First-principles data

r2SCAN+SOC predicts that p-type transport in rhombohedral As2Te3 (remark: The undoped crystal's own electrons and holes change the coefficient by 10 μV/K or more up to 10¹⁸ per cm³ at 300 K, up to 10¹⁹ at 600 K and up to 10²⁰ at 900 K, and the second set's often at heavier doping and lower temperature too. Those values, of which some even have their sign reversed, hang on the gap, and on giving electrons and holes the same relaxation time. r2SCAN usually makes a gap too narrow. HSE06 gives these bands a gap of 0.38 eV) has a maximum S²σ/τ at room temperature of 15 ×10¹⁰ W/(m K² s), a maximum S²σ/τ at 600 K of 49 ×10¹⁰ W/(m K² s) and a maximum S²σ/τ at 900 K of 95 ×10¹⁰ W/(m K² s).
HSE06+SOC predicts that electrons in Mg2Ga2Se2S3 (space group P-3m1) has a maximum S²σ/τ at room temperature for abs(S) ≥ 100 μV/K of 2.1 ×10¹⁰ W/(m K² s), a maximum S²σ/τ at 600 K for abs(S) ≥ 100 μV/K of 18 ×10¹⁰ W/(m K² s) and a maximum S²σ/τ at 900 K for abs(S) ≥ 100 μV/K of 42 ×10¹⁰ W/(m K² s).
r2SCAN+SOC predicts that p-type transport in Zn4Se3S (space group P-43m) has a maximum S²σ/τ at room temperature of 8.2 ×10¹⁰ W/(m K² s), a maximum S²σ/τ at 600 K of 31 ×10¹⁰ W/(m K² s) and a maximum S²σ/τ at 900 K of 62 ×10¹⁰ W/(m K² s).
r2SCAN+SOC predicts that electron carriers in Cs2LiAsO4 (space group Cmc21) has a maximum S²σ/τ at room temperature of 2.8 ×10¹⁰ W/(m K² s), a maximum S²σ/τ at 600 K of 7.6 ×10¹⁰ W/(m K² s) and a maximum S²σ/τ at 900 K of 14 ×10¹⁰ W/(m K² s).
HSE06+SOC predicts that electron carriers in CuPtAsS2 (space group Cmc21) has a maximum S²σ/τ at room temperature for abs(S) ≥ 100 μV/K of 7.2 ×10¹⁰ W/(m K² s).
r2SCAN+SOC gives p-type transport in Cu2In2SiS6 (space group Cc) (remark: The undoped crystal's own electrons and holes change the coefficient by 10 μV/K or more up to 10¹⁸ per cm³ at 600 K and up to 10¹⁹ at 900 K, and the second set's often at heavier doping and lower temperature too. Those values, of which some even have their sign reversed, hang on the gap, and on giving electrons and holes the same relaxation time. r2SCAN usually makes a gap too narrow. HSE06 gives these bands a gap of 1.69 eV) a maximum S²σ/τ at room temperature of 9.2 ×10¹⁰ W/(m K² s), a maximum S²σ/τ at 600 K of 17 ×10¹⁰ W/(m K² s) and a maximum S²σ/τ at 900 K of 20 ×10¹⁰ W/(m K² s).
r2SCAN+SOC gives electron carriers in rhombohedral perovskite CsGeBr3 a maximum S²σ/τ at room temperature for abs(S) ≥ 100 μV/K of 5.3 ×10¹⁰ W/(m K² s) and a maximum S²σ/τ at 600 K for abs(S) ≥ 100 μV/K of 40 ×10¹⁰ W/(m K² s).
r2SCAN+SOC predicts that p-type transport in double perovskite Sr2ZnWO6 (space group P21/c) has a maximum S²σ/τ at room temperature of 37 ×10¹⁰ W/(m K² s), a maximum S²σ/τ at 600 K of 65 ×10¹⁰ W/(m K² s) and a maximum S²σ/τ at 900 K of 72 ×10¹⁰ W/(m K² s).